DFT results

r²SCAN gives Hf2Zr2GeSi (C2) an average bond length from Hf to its 15 closest atoms of 3.209 Å and an average bond length from Zr to its 15 closest atoms of 3.210 Å.